Computed values

Task: estimate the r2SCAN meta-GGA result for fergusonite NbLuO4 (uniaxial ε_[010] = +2%, ε_⊥ = 0).
Answer: harmonic average of the effective mass of holes over crystal directions 1.807 m₀, ΔE vs. the undeformed cell 3.480 meV atom⁻¹ and uniaxial stress (+ tensile, − compressive) 4.568 GPa

Task: estimate the DFT-LDA result for LuAgRb2F6 (space group Fm-3m, #225).
Answer: harmonic average of the effective mass of holes over crystal directions 2.048 m₀

Task: estimate the mBJ result for C3H9ClSn (space group P2_1/m, #11) (remark: doubtful).
Answer: harmonic average of the effective mass of holes over crystal directions 5.834 m₀

Task: estimate the DFT (PBEsol) result for melilite-type CdBa2Ge2O7.
Answer: harmonic average of the effective mass of holes over crystal directions 2.892 m₀

Task: estimate the rev-vdW-DF2+U result for ZnNa2SiSe4 (space group I-4, #82) (pressure: 2 GPa).
Answer: harmonic average of the effective mass of holes over crystal directions 0.474 m₀

Task: estimate the DFT (PBEsol) result for NbCrBa2O6 (space group Fm-3m, #225) (uniaxially strained by +0.8% along [111]) (remark: not the ground state; doubtful).
Answer: harmonic average of the effective mass of holes over crystal directions 2.780 m₀

Q: What does PBEsol+D3 give for C4H7I2NS2 (space group Cc, #9) (pressure: 2.5 GPa)?
A: The harmonic average of the effective mass of holes over crystal directions is 1.740 m₀.

Task: estimate the DFT (PBEsol) result for tetragonal zircon VBiO4 (space group I4_1/amd, #141) (under biaxial strain of +2.4% in the (001) plane).
Answer: harmonic average of the effective mass of holes over crystal directions 0.847 m₀, ΔE vs. the undeformed cell 8.146 meV atom⁻¹ and avg. in-plane stress (+ = tension) 3.859 GPa